According to DFT-r2SCAN, a (110) surface slab of aluminum nitride (thickness of about 11 Å, with substitution of the outermost Al by In) has a theoretical band gap of 0.69 eV.
According to PET-OMat-S (machine-learned potential), the (010) surface of Hf2CoNi3Si4 in Cm, no. 8 (slab thickness = 5.6 Å) (remark: doubtful: the cell's symmetry or starting geometry may have kept it from a lower structure) has a surface energy of 2.14 J/m2.
According to DFT-PBE, SiGe in P63mc has a density of 3.815 g/cm³, a mean distance to the nearest neighbour of 2.420 Å, a lattice constant a of 3.951 Å, a lattice constant c of 12.97 Å and a mean distance from Ge to its 4 nearest neighbours of 2.424 Å.
At the optB88-vdW level, Nb at the W position in TaWSi4 in C2/m, no. 12 (25% Nb doping) shows a density of states within about 0.4 eV of the Fermi level of 0.256 states/eV per atom.
At the DFT-HSE06 level, the (010) surface of ordered Ga1.5Al0.5S3 in Cm, no. 8 (slab thickness = 7.3 Å) (remark: doubtful: the cells may differ in a second way, such as a distortion that only some of them made, so their differences needn't come from the stated change) shows an ionization energy of 6.20 eV.
According to PET-MAD-S 1.6 (machine-learned potential), Ga5N4As in Cm has a transverse speed of sound in a polycrystal of 3.755 km/s and an elastic Debye temperature of 527.0 K.
According to DFT-PBEsol, the (100) surface of Ti3MoSi2C6 in C2 (14.5 Å film) has a surface energy of 1.58 J/m2.
According to DFT-PBE, a neutral missing Y atom in LuYCo4 in F-43m, no. 216 (24-atom supercell, referenced to the pure elements) (remark: doubtful) has a defect formation energy of 1.54 eV.
At the MACE-MPA-0 (machine-learned potential) level, ordered Mg0.2Cd0.8S0.2Te0.8 in Cm, no. 8 shows an energy of formation of -0.59 eV/atom.
At the DFT-r2SCAN level, ordered Ba0.5Sr0.5TiO3 in R3m, no. 160 shows a volume of 12.5 Å³/atom.
According to DFT (LDA), AlBAs2 in R3m has a volume of 17.7 Å³/atom.
According to vdW-DF, a two-dimensional crystal of ordered W0.5Mo0.5Te2 in Pmma, no. 51 (2L) has a hole mass (harmonic mean over directions) of 0.586 m_e.